Computed values

At the DFT (r2SCAN) level, a Zn atom (bonded to 4 O; 3.92 Å from the defect) at interstitial H (charge +1; as a hydroxyl; nearest metals Ga at 2.4 Å, In at 2.7 Å, Zn at 2.9 Å, In at 2.9 Å and Zn at 3.2 Å) in low-density a-InGaZnO4 model with ρ = 4.75 g·cm⁻³ (remark: such values missed their lab check; a learned potential made the glass) shows a ⁶⁷Zn quadrupole coupling constant (C_Q) of 42.7 MHz and an EFG asymmetry parameter η of 0.39.